DFT results

According to r2SCAN+rVV10, the (021) surface of K4AuO (Cmcm) has a surface energy of 0.23 J m-2. At the BSE on r2SCAN level, B1 F1 Ga1 Na1 O3 (P-6) shows a F K-edge linear dichroism of 2.27 Mb and a BSE core-exciton binding energy of the first F K-edge peak of 0.2 eV. At the PBEsol level, the (112) surface of Pd2AgHg (I4/mmm) shows a surface energy of 1.22 J m-2. According to r²SCAN, Al1 Ga1 O5 Sn1 (Cm) has a magnetization M of 0.00 μB per atom. According to r2SCAN+rVV10, As1 Cd8 I4 P2 Sb1 (C2) has a theoretical density of 4.92 g/cm³, a formation energy with respect to competing phases of 47 meV/atom and an atomization energy per atom of 2.14 eV atom⁻¹. At the r2SCAN+rVV10 level, the (01-18) face of F1 H1 O1 V1 (R3m) (remark: may be polar) shows a surface energy of 0.83 J m-2. At the PBEsol level, Al6 Cu3 Y2 Zn8 (R-3m) shows an atomic volume of 15.2 Å^3/atom. At the r²SCAN level, Al4 Fe3 Si1 (P4/mmm) shows a magnetization M of 0.00 μB per atom. According to r2SCAN+rVV10, YTc2Si2 (I4/mmm) (remark: the magnetic order is undecided) has a site magnetic moment (max.) of 0.17 μ_B, a magnetisation μ0M of 0.06 T, an absolute DOS spin polarization at EF of 22 % and an E(lowest non-FM order) − E(FM) of 0.0 meV per magnetic atom. According to r²SCAN, Al1 Be4 (I4/m) has an atomic volume of 9.9 Å^3/atom. According to r²SCAN, Cs1 N2 V1 (Fd-3m) has a theoretical density of 4.89 g/cm³, a formation energy with respect to competing phases of -198 meV/atom and an atomization energy per atom of 4.70 eV atom⁻¹. According to rev-vdW-DF2, Si2Te3 (R-3m) has an atomic volume of 26.2 Å^3/atom. At the r²SCAN level, Cs3 Ge1 (C2) (wavelength: 555, thickness: 200) shows a CIELAB red–green component of 1, a CIE 1976 colour parameter b* of -11, a C* (CIE L*C*h) of 11, a solar absorption efficiency of a flat surface of 71 %, a visible light transmittance of a film 200 nm thick of 3 % and a bandwidth of hyperbolic dispersion of 0.00 eV. According to r2SCAN+rVV10, Ge1 Li1 O5 Ta1 (P2_1/c) has a theoretical density of 5.59 g/cm³, a formation energy with respect to competing phases of 41 meV/atom and an atomization energy per atom of 6.07 eV atom⁻¹. At the r2SCAN+rVV10 level, Po3Se4 (P-1) shows a b-axis plasma energy ħω_p of 0.42 eV, a c-axis plasma frequency of 0.57 eV and an ωp (maximum over directions) of 0.66 eV. At the Boltzmann equation in the hybrid HSE06 level, Ni1 O3 Ra1 (P6_3/mmc) (temperature: 300) shows a direction-averaged lattice thermal conductivity κ_lat at 300 K from the HSE06 phonon BTE of 20.18 W/mK, a κL along the lowest-κL direction (HSE06, 300 K) of 1.78 W/mK, a ratio of the largest to the smallest principal lattice thermal conductivity at 300 K calculated with the HSE06 hybrid functional of 32.0, a mean relative phonon linewidth at 300 K (HSE06) of 2.0 % and an off-diagonal fraction κOD/κL at 300 K from phonon Boltzmann transport at the HSE06 level of 1.18 %. At the r²SCAN level, Al1 Si1 Ti1 (Cmcm) shows a theoretical density of 3.82 g/cm³, a formation energy with respect to competing phases of 56 meV/atom and a Fermi-level density of states of 0.37 per eV per atom. According to r²SCAN, ordered Zr0.75Ti0.25N (P-3m1) has a theoretical density of 6.87 g/cm³, a formation energy with respect to competing phases of 44 meV/atom, an atomization energy per atom of 7.02 eV atom⁻¹ and a Fermi-level density of states of 0.20 per eV per atom. According to r2SCAN, for the best-conducting or the mean polarisation, Ba1 Li2 Sc2 Te6 Y2 (R-3m) (remark: above a zero of ε1 at 1.75 eV that is too damped to count) has a ħω_p of the lowest plasmon (most conductive polarisation or polarisation average) of 14.23 eV. According to r2SCAN+U, Cu2 O4 Y1 (I4_1/a) has a site magnetic moment (max.) of 0.64 μ_B. At the HSE06 level, ZnBi2 (P41212) (remark: without spin-orbit coupling) shows a calculated Eg of 0.52 eV. According to r²SCAN, Br1 Lu3 O4 (Cmcm) has a bulk modulus K of 123 GPa. At the G0W0 from r2SCAN level, In1 Mg2 N4 P1 (Pmn2_1) shows a G0W0 onset of fast impact ionisation for electrons of 9.9 eV, a calculated G0W0 band gap used for the impact ionization rates of 3.70 eV, an onset energy of fast impact ionization for holes (G0W0) of 7.1 eV and a G0W0 electron lifetime at 15 eV above the CBM of 1.45 fs. At the r²SCAN level, Al1 Fe1 N2 (P-4m2) shows an E_form of -0.83 eV atom⁻¹.